At the r2SCAN level, the metal atom (of those within 4 Å) whose 1s level changes most at interstitial H (charge +1) in InGaZnO₄ (amorphous) (remark: such values missed their lab check, which had only other elements; a learned potential made the glass; some sites include a lasting rearrangement of the glass) shows a site-averaged magnitude of C_Q for ¹¹⁵In (11 sites with In in that position) of 252 MHz, a ¹¹⁵In quadrupole coupling e²qQ/h (C_Q), smallest magnitude among 11 sites occupied by In of 206 MHz, a max. absolute ¹¹⁵In QCC (C_Q, 11 In sites) of 338 MHz, a ¹¹⁵In NQCC (C_Q) magnitude scatter (1σ, N = 11 In sites) of 37 MHz, an average magnitude of C_Q = e²qQ/h for ¹¹⁵In over the 7 sites with In–O coordination number 5 of 248 MHz and an average magnitude of C_Q = e²qQ/h for ¹¹⁵In over the 4 sites with In–O coordination number 6 of 259 MHz.